First-principles data

HISS run on V_O+H complex in a-InGaO with In:Ga = 1:2 (remark: a learned potential made the glass; not checked against measurements; leaves out levels buried in the valence band; some of its traps are shallow in r2SCAN, and may ionise in a larger cell) finished: standard deviation over sites of the filled Kohn-Sham defect level (charge -1) = 0.42 eV
r2SCAN run on amorphous In-Zn-O with In:Zn = 1:2, Zn atom (bonded to 5 O; 3.35 Å from the defect) at an O vacancy holding one H (charge -1; as H on metal; the missing O was bonded to 3 Zn; nearest metals Zn at 1.7 Å, Zn at 1.7 Å, Zn at 2.8 Å, Zn at 3.1 Å and In at 3.1 Å) (remark: not checked against measurements; a learned potential made the glass; it may ionize in a larger cell; metals trap two of the electrons, and in HSE06 such forms are almost never as stable as charge +1; includes a lasting rearrangement of the glass; without the cell's charged background, about 0.2 eV higher per unit of positive charge; with the core hole its sign may differ) finished: initial-state Zn 1s binding-energy shift (relative to its element's mean in the defect-free film) = -0.32 eV, initial-state Zn 1s binding-energy shift (relative to the same atom without the defect) = -0.28 eV
r2SCAN with semicore states run on amorphous Ga-Zn-O with Ga:Zn = 1:2, O atom (bonded to 1 Ga and 2 Zn at 1.84 to 1.96 Å), pristine structure from quench run 7 (remark: such values missed their lab check; a learned potential made the glass) finished: quadrupole coupling C_Q of ¹⁷O = -5.26 MHz
DD-PBE0 on HSE06 geometries run on HfO2 [Pca21], F on O's site next to Y on Hf's site, charge -1, spin 1/2, on the O site with 3 Hf at a mean 2.10 Å, about C1 symmetry, nucleus: Hf with 7 O at 2.06 to 2.22 Å, 3.38 Å from the atom with the most spin (remark: this charge is never the stable one; the electron may be partly the host's own) finished: net spin on the atom (in its Voronoi cell) = 0.019 electrons
HSE06-D3(BJ)//r2SCAN+rVV10 run on Si0.5Ge0.5(100)-(2×1) with one Cl per dimer atom, etch step (*Ge)(*Si)SiCl2 + Cl(g) → (*Ge)SiCl3 + *Si• (Cl• breaking the Si-Si back bond; once the site has reacted with 1 Cl2), 1.22 nm² surface cell (remark: not checked against measurements; includes the strain of a crowded layer; one random arrangement of the alloy; without the halogen atom's spin-orbit coupling) finished: adsorption energy before reaction (negative if bound) = -0.27 eV
r2SCAN run on cubic ZnSe, hydrogen interstitial, total spin moment of 1 μB in the 0 charge state and 0 μB in the -1 charge state (remark: one charge is never the lowest (negative U); from an extrapolated curve; such values missed their lab check) finished: relaxation energy (charge 0, from the geometry of charge -1) = 0.68 eV
HISS run on wurtzite AlN [P63mc], Fe on Al's site, net spin 5 μB at charge 0 and 4 μB at charge -1 finished: mass-weighted displacement ΔQ between the charge states (0/-1) = 0.83 amu^½ Å, largest displacement of an atom between the charge states (0/-1) = 0.11 Å
r2SCAN run on cobalt incorporated on the nickel sublattice at the Σ5 (210) symmetric tilt grain boundary about [001] in CsCl-type NiAl, areal solute density 1.36 atoms/nm² (remark: the solute's site lies off the boundary plane; the functionals differ on the solute's moment) finished: magnetic moment of the Co solute = 1.06 μB
HSE06 (partly with r2SCAN force constants) + T-matrix and Boltzmann transport run on ZnTe [F-43m], substitutional carbon on the tellurium site, N_defect = 1e20 cm^-3, charge state -2, free-carrier scattering omitted (remark: the same calculation in r2SCAN missed its lab check on dopants that give free carriers; the defect's scattering is probably a little low) finished: lattice thermal conductivity at 200 K = 16.1 W/(m K), lattice thermal conductivity at 400 K = 8.97 W/(m K), lattice thermal conductivity at 600 K = 5.98 W/(m K)
PBEsol run on (Al, F) co-substituted perovskite BaZrO3 (1 Al on Zr sites and 1 F on O sites per 8 formula units), most stable configuration found, fully relaxed, P4 symmetry, pseudocubic a ≤ b ≤ c (remark: not checked against measurements; its symmetry isn't settled; includes local shifts around the defects) finished: mean polar displacement of Zr along a = 0.000 Å, mean polar displacement of Zr along b = 0.000 Å, mean polar displacement of Zr along c = 0.037 Å, ionic polarization from formal charges = 2.7 μC/cm²
HISS run on sinoite (Si2N2O), substitutional copper on the silicon site, total spin moment of 3 μB in the 0 charge state and 2 μB in the -1 charge state (remark: a real capture probably passes through an excited state; such barriers missed their lab check, and real ones can be far lower) finished: Marcus capture barrier (hole capture at charge -1) = 0.12 eV
optB86b-vdW on r2SCAN geometries run on NbSi2 [P6222], Ti on Si's site (remark: not checked against measurements) finished: solution energy (against bulk Ti and bulk Si) = 0.95 eV
HSE06 run on zinc-blende GaAs [F-43m], Ag on Ga's site, charge -1, spin 1/2, about C1 symmetry, nucleus: As with 3 Ga at 2.42 to 2.44 Å and 1 Ag at 2.55 Å, with the most spin (remark: sensitive to the k-mesh) finished: net spin on the atom (in its Voronoi cell) = 0.300 electrons, net s spin on the atom (in its PAW sphere) = 0.009 electrons, net p spin on the atom (in its PAW sphere) = 0.162 electrons
optB88-vdW on rev-vdW-DF2 geometries run on bare Rh(111), ordered monolayer of the thiol C11H25NS (R-SH → RS* + ½ H2, R = 11-aminoundecyl), 4.6 molecules per nm², 2 per cell (remark: not checked against measurements; noisy by about 0.05 eV) finished: work function of the uncoated surface = 5.47 eV
one-shot HSE06 on r2SCAN+rVV10 orbitals and geometries run on free-standing (211) slab of antipolar orthorhombic (Pbca) ZrO2 with 5 cation layers, 3 adsorbed HF per face per 91 Å² surface unit cell, indices based on a 10.1 × 5.3 × 5.1 Å unit cell (remark: not checked against measurements) finished: surface energy (mean of both faces, relative to the crystal and free HF at 0 K) = 0.2 J/m2, energy relative to the bulk monoclinic (P21/c) phase and free HF at 0 K = 113.6 meV per cation, energy of the crystal that it was cut from relative to the bulk monoclinic (P21/c) phase = 54.5 meV per cation, energy change from the bare film (per HF taken up, negative if favorable) = -1.779 eV
PBEsol run on bare Ru(0001), band of the antisymmetric deformation of CH3 bonded to C (2 modes per cell) at the reacting site after the step EtSH → SEt* + H* (EtSH dissociates at a bond to H), 1.0 nm² cell (remark: not checked against measurements; the product may have lower forms) finished: infrared intensity (per cell, field normal to the surface) = 4.6 km/mol
r2SCAN run on CuAu-type InGaAs2, hydrogen interstitial adjacent to substitutional carbon on the arsenic site, In and Ga in alternate (001) planes (the real alloy is mostly random), charge 0, Cs symmetry, local vibrational mode: the 5th highest of 6 (remark: the structure may be metastable in r2SCAN) finished: isotope shift of the harmonic wavenumber (D in place of the defect's H) = -66.7 cm-1, harmonic H/D wavenumber ratio (D in place of the defect's H) = 1.147, isotope shift of the harmonic wavenumber (¹³C in place of ¹²C at the defect's C) = -16.4 cm-1
transition-state theory on PBEsol with r2SCAN+rVV10's prefactor run on a single Mo adatom at an A step (with a square microfacet) of Mg(0001) (remark: the same calculation in r2SCAN+rVV10 missed its lab check on barriers; the adatom is metastable, as it's lower once it enters or rearranges the surface) finished: rate per path of descending the step by a hop (25 °C) = 76 s⁻¹, rate per path of descending the step by a hop (100 °C) = 9300 s⁻¹, rate per path of descending the step by a hop (250 °C) = 2.2e+06 s⁻¹, rate per path of descending the step by a hop (400 °C) = 4.7e+07 s⁻¹
HSE06 run on α-Al2O3 [R-3c], Mo on Al's site, net spin 2 μB at charge -1 and 1 μB at charge -2 (remark: such energies were too low in their lab check) finished: vertical photoionization energy (electron release from charge -2) = 1.52 eV, vertical emission energy if radiative (hole capture at charge -2) = 6.60 eV
ωB97X-D3(BJ) run on F + SiH3N(CH3)2 → HF + SiH3N(CH2)(CH3) (abstraction, gas phase) finished: C-H distance (reacting bond in the first reactant) = 1.11 Å, C-H Mayer bond order (reacting bond in the first reactant) = 0.96, Hirshfeld charge on the C at the reaction site in the first reactant = -0.06 e
ωB97M-V//ωB97X-D3(BJ) run on gas-phase dissociation Ni(allyl)(hfac) → Ni(hfac) + allyl, hfac: hexafluoroacetylacetonato (remark: not checked against measurements) finished: bond dissociation energy at 0 K = 2.43 eV
optB88-vdW//rev-vdW-DF2 run on AlH(CH3)2 adsorbed on Al-terminated γ-TiAl(110) precovered with 7.3 I per nm², surface cell area 1.37 nm² (remark: the layer has a lower arrangement that the search missed; the search may have missed a lower arrangement of the layer; may include a further rebuilding of the surface; a rough estimate, and no saddle; the path's top lies elsewhere) finished: energy to press the molecule through the layer, relative to the gas = 0.56 eV
r2SCAN+rVV10 run on adsorbate-free wurtzite ZnO(10-10), band of the Mo-O stretch of O bonded to Mo (one mode per cell) at the reacting site after the step MoO2Cl2 → MoO2Cl* + Cl*, cell area 1.3 nm² (remark: not checked against measurements; the product may have lower forms) finished: infrared intensity (per cell, field normal to the surface) = 58 km/mol
optB88-vdW//rev-vdW-DF2 run on the reaction Al(CH3)2Cl* → Al(CH3)Cl* + CH3* on Al-terminated Al3Ta(110) precovered with 15.1 F per nm², 1.4 nm² cell (remark: the same calculation in rev-vdW-DF2 missed its lab check on clean surfaces' barriers; the surface itself rearranges; the layer rearranges into a lower form than its reference; the layer has a lower arrangement that the search missed; the saddle has no imaginary mode on a rigid slab; counts from the reactant's rearranged layer; the search may have missed a lower arrangement of the layer; may include a further rebuilding of the surface) finished: activation barrier from the adsorbed reactant = 2.07 eV
r2SCAN with semicore states run on a-InGaZnO (In:Ga:Zn = 1:2:1), O atom (bonded to 1 In and 2 Ga at 1.83 to 2.14 Å) (the higher in coupling of 2 such), pristine structure from quench run 6 (remark: such values missed their lab check; a learned potential made the glass) finished: quadrupole coupling C_Q of ¹⁷O = 4.77 MHz
r2SCAN+rVV10 run on β-Si3N4(0001) with 6.0 NH2 and 6.0 NH per nm², reaction B-N-H* + AlCl3 → B-N-AlCl2* + HCl (next cycle's ligand exchange; following N-H* + BCl3 → N-BCl2* + HCl and then N-BCl2* + NH3 → N-BCl(NH2)* + HCl and then N-BCl(NH2)* + NH3 → N-B(NH2)2* + HCl; the grafted B is bonded to one NH of the surface), 1.50 nm² cell finished: highest occupied level of the slab (after the step, with any gaseous product gone, relative to vacuum) = -5.64 eV, lowest unoccupied level of the slab (after the step, with any gaseous product gone, relative to vacuum) = -1.38 eV, change in the cell's outward dipole (after the step, with any gaseous product gone, from the surface before the step) = -1.11 e Å
PBEsol on HSE06 geometries run on wurtzite GaN [P63mc], substitutional manganese on the gallium site adjacent to substitutional arsenic on the nitrogen site, charge 0, spin 2, about C3v symmetry, nucleus: Ga with 4 N at 1.92 to 1.96 Å, 3.26 Å from the atom with the most spin, mean of 6 alike finished: quadrupole coupling eQVzz/h of ⁶⁹Ga = -8.00 MHz, net spin on the atom (in its Voronoi cell) = 0.013 electrons
HSE06 + transition-state theory with a kT/h prefactor run on near-interface Si-O bond (regular, non-defective) in SiO2 on polar-face 4H-SiC, 1.7 Å into the amorphous SiO2 from interface 1, the Si face, (0001), of 4H-SiC against SiO2, total charge 0, reaction: among the atoms of Si-O + HF, a step that breaks F-H and forms Si-F and O-H (remark: one path at one site in one model; a more direct path may be much lower; not checked against measurements) finished: log10 of the zero-point-corrected forward rate per second (at 125 °C) = -0.2, log10 of the zero-point-corrected forward rate per second (at 400 °C) = 5.4
r2SCAN run on NbB2 [P6/mmm], magnesium diffusing interstitially finished: magnetic moment of Mg (in the lowest state) = 0 μB, relaxation volume (in the lowest state) = 22.4 Å³, shortest Mg-B distance (in the lowest state) = 2.05 Å, shortest Mg-Nb distance (in the lowest state) = 2.60 Å
RPBE//r2SCAN+rVV10 run on (100) silicon with a 2×1 dimer reconstruction and every dimer atom singly F-terminated, etch step (*Si)2SnF2 → the surface without it + SnF2(g) (SnF2 leaving; once the site has reacted with 1 F2; Sn in place of the reacting Si atom), 1.18 nm² surface cell (remark: r2SCAN+rVV10 missed its lab check on barriers; a higher saddle may lie on the way; the product is barely a minimum; the saddle covers only a later part of the step; the saddle covers only part of the step; the saddle may be that of another motion) finished: reverse barrier (from the adsorbed products) = -0.01 eV
rev-vdW-DF2 run on the reaction AlH(Me-amd)* → AlH* + Me-amd* on Al-terminated Ni2Al3(10-11), Me-amd: N,N'-dimethylacetamidinate (remark: this method puts whole depositions too far uphill) finished: reaction energy (each species adsorbed separately) = -0.06 eV
HSE06 on r2SCAN geometries run on amorphous In-Ga-O with In:Ga = 3:1, O atom (bonded to 4 In; 3.44 Å from the defect) at an O vacancy (charge 0; the missing O was bonded to 4 In; nearest metals In at 1.7 Å, In at 2.3 Å, In at 2.6 Å, In at 2.7 Å and Ga at 2.9 Å) (remark: such values missed their lab check; a learned potential made the glass; it may ionize in a larger cell) finished: quadrupole coupling C_Q of ¹⁷O = -3.21 MHz